Calculated properties

Within HSE06+BSE, CsO8RbSe2Sr (R3m, #160) is found to have a binding energy of the lowest direct exciton of 1.913 eV and a refractive index at 589 nm with excitons of 1.738.